Computed values

We ran r²SCAN with half a core hole on an O atom (neighbours Ga at 1.84 Å (which has 4 O), Ga at 1.96 Å (5 O), Zn at 2.02 Å (4 O); 1.92 Å from the defect) at an O vacancy (charge +2; the missing O was bonded to 2 Ga and 1 Zn; nearest metals Ga at 1.9 Å, Ga at 2.0 Å, Zn at 2.2 Å, Zn at 3.1 Å and Ga at 3.2 Å) in amorphous Ga-Zn oxide (Ga:Zn = 1:1) (1 eV broadening, energy scale calibrated to ZnO's measured peak) (remark: not checked against measurements; a learned potential made the glass) and found that its σ$_{peak}$ (O K-edge absorption, 1st of 3 peaks) is 1.17 Mb, its oxygen K-edge photoabsorption cross section at peak 2 of 3 is 1.06 Mb and its O K-edge absorption cross section at the 3rd of 3 peaks is 0.52 Mb.

We ran r²SCAN with a full core hole on an O atom (neighbours Ga at 1.88 Å (which has 4 O), In at 2.06 Å (5 O), In at 2.30 Å (6 O); 2.24 Å from the defect) at an O vacancy (charge +2; the missing O was bonded to 2 In and 1 Ga; nearest metals Ga at 2.0 Å, In at 2.2 Å, In at 2.5 Å, Ga at 3.3 Å and Zn at 3.6 Å) in amorphous In-Ga-Zn-O (In:Ga:Zn = 2:1:2) (1 eV broadening applied, energy calibrant: measured ZnO peak) (remark: not checked against measurements; a learned potential made the glass; includes a lasting rearrangement of the glass) and found that its σ$_{peak}$ (O K-edge absorption, 1st of 5 peaks) is 0.73 Mb, its oxygen K-edge photoabsorption cross section at peak 2 of 5 is 0.83 Mb, its O K-edge absorption cross section at the 3rd of 5 peaks is 0.76 Mb, its O K-edge absorption cross section at the 4th of 5 peaks is 0.53 Mb and its O K-edge absorption cross section at the 5th of 5 peaks is 0.36 Mb.

We ran r²SCAN with a full core hole on an O atom (of a hydroxyl; neighbours Zn at 2.04 Å (which has 4 O), In at 2.17 Å (6 O), In at 2.24 Å (5 O); H at 0.979 Å; 0.98 Å from the defect) at interstitial H (charge +1; as a hydroxyl; nearest metals Zn at 2.5 Å, In at 2.5 Å, In at 2.7 Å, In at 2.7 Å and In at 2.8 Å) in In-Zn-O in the amorphous phase (In:Zn at. ratio 1:2) (1 eV broadening applied, energy calibrant: measured ZnO peak) (remark: not checked against measurements; a learned potential made the glass) and found that its σ$_{peak}$ (O K-edge absorption, 1st of 2 peaks) is 1.16 Mb and its oxygen K-edge photoabsorption cross section at peak 2 of 2 is 1.22 Mb.

We ran r²SCAN with half a core hole on an O atom (neighbours In at 2.04 Å (which has 4 O), In at 2.12 Å (5 O), In at 2.21 Å (6 O), In at 2.35 Å (6 O)) in amorphous In-Ga-Zn-O (In:Ga:Zn = 2:1:1) (melt-quench model no. 6, without defects, 1 eV smearing, energy calibration from the experimental ZnO peak position) (remark: not checked against measurements; a learned potential made the glass) and found that its σ$_{peak}$ (O K-edge absorption, 1st of 2 peaks) is 0.88 Mb and its oxygen K-edge photoabsorption cross section at peak 2 of 2 is 1.19 Mb.

We ran r²SCAN with half a core hole on an O atom (of a hydroxyl; neighbours Zn at 2.01 Å (which has 4 O), Zn at 2.10 Å (4 O), In at 2.15 Å (5 O); H at 0.997 Å; 1.0 Å from the defect) at interstitial H (charge +1; as a hydroxyl; nearest metals Zn at 2.4 Å, Zn at 2.4 Å, Zn at 2.5 Å, Zn at 2.6 Å and Zn at 2.7 Å) in In-Zn-O in the amorphous phase (In:Zn at. ratio 1:5) (1 eV broadening applied, energy calibrant: measured ZnO peak) (remark: not checked against measurements; a learned potential made the glass; includes a lasting rearrangement of the glass) and found that its σ$_{peak}$ (O K-edge absorption, 1st of 3 peaks) is 0.88 Mb, its oxygen K-edge photoabsorption cross section at peak 2 of 3 is 0.98 Mb and its O K-edge absorption cross section at the 3rd of 3 peaks is 1.60 Mb.

When an O atom (neighbours In at 2.15 Å (which has 5 O), In at 2.21 Å (5 O), In at 2.22 Å (5 O), In at 2.38 Å (6 O); 2.33 Å from the defect) at an O vacancy (charge 0; the missing O was bonded to 2 In and 1 Ga; nearest metals Ga at 1.6 Å, In at 2.0 Å, In at 2.6 Å, In at 3.1 Å and In at 3.4 Å) in In-Ga-O in the amorphous phase (In:Ga at. ratio 2:1) (1 eV broadening applied, energy calibrant: measured ZnO peak) is calculated with r²SCAN with half a core hole (remark: not checked against measurements; a learned potential made the glass), the σ$_{peak}$ (O K-edge absorption, 1st of 2 peaks) is 1.55 Mb and the oxygen K-edge photoabsorption cross section at peak 2 of 2 is 0.71 Mb.

We ran r²SCAN with a full core hole on an O atom (of a hydroxyl; neighbours Zn at 2.00 Å (which has 4 O), In at 2.21 Å (5 O), In at 2.27 Å (6 O); H at 0.971 Å; 0.97 Å from the defect) at interstitial H (charge +1; as a hydroxyl; nearest metals Zn at 2.2 Å, Ga at 2.5 Å, In at 2.6 Å, In at 2.9 Å and In at 2.9 Å) in amorphous In-Ga-Zn-O (In:Ga:Zn = 3:1:2) (1 eV broadening applied, energy calibrant: measured ZnO peak) (remark: not checked against measurements; a learned potential made the glass) and found that its σ$_{peak}$ (O K-edge absorption, 1st of 3 peaks) is 1.21 Mb, its oxygen K-edge photoabsorption cross section at peak 2 of 3 is 1.14 Mb and its O K-edge absorption cross section at the 3rd of 3 peaks is 0.68 Mb.

We ran LAK with a full core hole on r²SCAN geometries on an O atom (neighbours Ga at 1.91 Å (which has 5 O), In at 2.09 Å (6 O), Zn at 2.09 Å (5 O), In at 2.29 Å (6 O)) in amorphous InGaZnO$_{4}$ cooled from the melt at 3 K/ps (melt-quench model no. 5, without defects, 1 eV smearing, energy calibration from the experimental ZnO peak position) (remark: not checked against measurements; a learned potential made the glass) and found that its σ$_{peak}$ (O K-edge absorption, 1st of 3 peaks) is 0.92 Mb, its oxygen K-edge photoabsorption cross section at peak 2 of 3 is 0.91 Mb and its O K-edge absorption cross section at the 3rd of 3 peaks is 0.68 Mb.

We ran LAK with a full core hole on r²SCAN geometries on an O atom (neighbours Zn at 1.84 Å (which has 4 O), Zn at 1.92 Å (4 O), Zn at 1.92 Å (4 O)) in Ga-Zn-O in the amorphous phase (Ga:Zn at. ratio 1:5) (melt-quench model no. 4, without defects, 1 eV smearing, energy calibration from the experimental ZnO peak position) (remark: not checked against measurements; a learned potential made the glass) and found that its σ$_{peak}$ (O K-edge absorption, 1st of 4 peaks) is 0.75 Mb, its oxygen K-edge photoabsorption cross section at peak 2 of 4 is 0.88 Mb, its O K-edge absorption cross section at the 3rd of 4 peaks is 0.49 Mb and its O K-edge absorption cross section at the 4th of 4 peaks is 0.42 Mb.

When an O atom (neighbours Ga at 1.87 Å (which has 4 O), Ga at 1.93 Å (4 O), Ga at 2.01 Å (4 O); 1.69 Å from the defect) at an O vacancy (charge +2; the missing O was bonded to 3 Ga; nearest metals Ga at 1.7 Å, Ga at 2.1 Å, Ga at 2.2 Å, Ga at 2.4 Å and Ga at 3.2 Å) in In-Ga-O in the amorphous phase (In:Ga at. ratio 1:5) (1 eV broadening applied, energy calibrant: measured ZnO peak) is calculated with r²SCAN with a full core hole (remark: not checked against measurements; a learned potential made the glass), the σ$_{peak}$ (O K-edge absorption, 1st of 2 peaks) is 1.67 Mb and the oxygen K-edge photoabsorption cross section at peak 2 of 2 is 0.78 Mb.

When an O atom (of a hydroxyl; neighbours Zn at 2.11 Å (which has 4 O), In at 2.35 Å (6 O), In at 2.44 Å (6 O); H at 0.972 Å; 0.97 Å from the defect) at interstitial H (charge +1; as a hydroxyl; nearest metals Zn at 2.4 Å, In at 2.8 Å, In at 2.8 Å, In at 2.9 Å and In at 3.2 Å) in In-Zn-O in the amorphous phase (In:Zn at. ratio 2:1) (1 eV broadening applied, energy calibrant: measured ZnO peak) is calculated with LAK with a full core hole on r²SCAN geometries (remark: not checked against measurements; a learned potential made the glass), the σ$_{peak}$ (O K-edge absorption, 1st of 3 peaks) is 1.55 Mb, the oxygen K-edge photoabsorption cross section at peak 2 of 3 is 0.70 Mb and the O K-edge absorption cross section at the 3rd of 3 peaks is 0.65 Mb.

When an O atom (neighbours Ga at 1.85 Å (which has 4 O), Ga at 1.87 Å (4 O), Ga at 2.03 Å (4 O); 2.97 Å from the defect) at an O vacancy (charge +2; the missing O was bonded to 3 Ga and 1 Zn; nearest metals Ga at 1.9 Å, Zn at 2.4 Å, Ga at 2.4 Å, Ga at 2.5 Å and Ga at 3.2 Å) in amorphous Ga-Zn oxide (Ga:Zn = 5:1) (1 eV broadening, energy scale calibrated to ZnO's measured peak) is calculated with LAK with a full core hole on r²SCAN geometries (remark: not checked against measurements; a learned potential made the glass), the σ$_{peak}$ (O K-edge absorption, 1st of 5 peaks) is 1.06 Mb, the oxygen K-edge photoabsorption cross section at peak 2 of 5 is 0.79 Mb, the O K-edge absorption cross section at the 3rd of 5 peaks is 0.53 Mb, the O K-edge absorption cross section at the 4th of 5 peaks is 0.58 Mb and the O K-edge absorption cross section at the 5th of 5 peaks is 0.56 Mb.

When an O atom (neighbours Zn at 1.97 Å (which has 4 O), Zn at 1.99 Å (4 O), Ga at 2.06 Å (5 O), Zn at 2.11 Å (5 O); 2.62 Å from the defect) at an O vacancy (charge +2; the missing O was bonded to 4 Zn; nearest metals Zn at 2.2 Å, Zn at 2.6 Å, Zn at 3.0 Å, Ga at 3.1 Å and Zn at 3.2 Å) in amorphous Ga-Zn oxide (Ga:Zn = 1:2) (1 eV broadening, energy scale calibrated to ZnO's measured peak) is calculated with LAK with a full core hole on r²SCAN geometries (remark: not checked against measurements; a learned potential made the glass), the σ$_{peak}$ (O K-edge absorption, 1st of 3 peaks) is 1.12 Mb, the oxygen K-edge photoabsorption cross section at peak 2 of 3 is 0.66 Mb and the O K-edge absorption cross section at the 3rd of 3 peaks is 0.46 Mb.

We ran LAK with a full core hole on r²SCAN geometries on an O atom (neighbours Ga at 1.81 Å (which has 4 O), Zn at 1.98 Å (5 O), In at 2.09 Å (5 O); 2.96 Å from the defect) at an O vacancy (charge +2; the missing O was bonded to 3 In and 1 Ga; nearest metals Ga at 2.1 Å, In at 2.3 Å, In at 2.4 Å, In at 2.8 Å and Zn at 2.9 Å) in amorphous In-Ga-Zn-O (In:Ga:Zn = 3:2:1) (1 eV broadening applied, energy calibrant: measured ZnO peak) (remark: not checked against measurements; a learned potential made the glass; includes a lasting rearrangement of the glass) and found that its σ$_{peak}$ (O K-edge absorption, 1st of 3 peaks) is 0.96 Mb, its oxygen K-edge photoabsorption cross section at peak 2 of 3 is 0.75 Mb and its O K-edge absorption cross section at the 3rd of 3 peaks is 0.36 Mb.

We ran r²SCAN with a full core hole on an O atom (neighbours Ga at 1.94 Å (which has 5 O), Ga at 2.06 Å (5 O), In at 2.23 Å (5 O), In at 2.37 Å (6 O)) in amorphous In-Ga-Zn-O (In:Ga:Zn = 2:3:1) (melt-quench model no. 8, without defects, 1 eV smearing, energy calibration from the experimental ZnO peak position) (remark: not checked against measurements; a learned potential made the glass) and found that its σ$_{peak}$ (O K-edge absorption, 1st of 4 peaks) is 1.42 Mb, its oxygen K-edge photoabsorption cross section at peak 2 of 4 is 0.71 Mb, its O K-edge absorption cross section at the 3rd of 4 peaks is 0.68 Mb and its O K-edge absorption cross section at the 4th of 4 peaks is 0.38 Mb.

We ran LAK with a full core hole on r²SCAN geometries on an O atom (neighbours Zn at 1.98 Å (which has 4 O), In at 2.14 Å (5 O), In at 2.15 Å (6 O), In at 2.39 Å (5 O)) in In-Zn-O in the amorphous phase (In:Zn at. ratio 5:1) (melt-quench model no. 3, without defects, 1 eV smearing, energy calibration from the experimental ZnO peak position) (remark: not checked against measurements; a learned potential made the glass) and found that its σ$_{peak}$ (O K-edge absorption, 1st of 4 peaks) is 0.78 Mb, its oxygen K-edge photoabsorption cross section at peak 2 of 4 is 0.81 Mb, its O K-edge absorption cross section at the 3rd of 4 peaks is 0.70 Mb and its O K-edge absorption cross section at the 4th of 4 peaks is 0.45 Mb.